Calculated properties

| formula | theory | remark | energy relative to the R$\bar{3}$m phase [meV atom⁻¹] |
|---|---|---|---|
| bismuth-V | WC | doubtful: it includes the strain energy of another functional's geometry | 89.02 |